tetragonal La<sub>2</sub>Rh<sub>2</sub>B<sub>2</sub>CN in P4mm, #99 (1/1 superlattice) was studied in r2SCAN, where its density equals 7.649 g/cm³, its average nearest-neighbor distance ⟨d<sub>NN</sub>⟩ equals 1.941 Å, its a-axis lattice constant equals 3.869 Å, its lattice constant c equals 7.706 Å, its average nearest-neighbor distance for nitrogen atoms equals 1.445 Å and its average nearest-neighbor distance for carbon atoms equals 1.518 Å.
Within r2SCAN, hexagonal NbC in P-6m2, #187 is found to have a density of 7.512 g/cm³, an average nearest-neighbor distance ⟨d<sub>NN</sub>⟩ of 2.273 Å, an a-axis lattice constant of 3.057 Å, a lattice constant c of 2.865 Å and an average distance from Nb to its 6 nearest neighbors of 2.273 Å. As measured, NbC (cubic, Fm-3m) has a density of 7.82 g/cm³ (theoretical (fully dense)).
Within r2SCAN, hexagonal AgHgAlGaO<sub>4</sub> in P-6m2, #187 (2/2 superlattice) is found to have a density of 8.042 g/cm³, an average nearest-neighbor distance ⟨d<sub>NN</sub>⟩ of 2.031 Å, an a-axis lattice constant of 2.943 Å, a lattice constant c of 25.83 Å, an average distance from Al to its 6 nearest neighbors of 1.940 Å and an average distance from Ga to its 6 nearest neighbors of 1.983 Å.
monoclinic LaAlSe<sub>2</sub> in Pm, #6 was studied in r2SCAN, where its density equals 5.393 g/cm³, its average nearest-neighbor distance ⟨d<sub>NN</sub>⟩ equals 2.636 Å, its a-axis lattice constant equals 4.286 Å, its b-axis length equals 4.162 Å, its lattice constant c equals 5.936 Å and its cell angle beta (conventional cell) equals 109.7 degrees.